Calculated properties

r²SCAN+D3(BJ)-ATM predicts that the (10-10) surface of La6AlTe2 [P-62m] (14.9 Å film) has a density of states within about 0.2 eV of the Fermi energy of 1.224 states/eV per atom. rev-vdW-DF2 predicts that a (001)-oriented surface of Ni₃GeSi₂ [P2₁/m, #11] (7.9 Å film) has a density of states within about 0.2 eV of the Fermi energy of 0.474 states/eV per atom. HSE06 predicts that the (10-10) surface of ZrRuAl [P-62m] (14.7 Å film) has a density of states within about 0.2 eV of the Fermi energy of 0.474 states/eV per atom. r²SCAN-L gives Nb₂Rh [I4/mcm, #140] a density of states within about 0.2 eV of the Fermi energy of 0.840 states/eV per atom.